Q: What does DFT-PBEsol give for As1 S4 Sc1 (I4̄)?
A: The heat of formation is -0.63 eV/atom.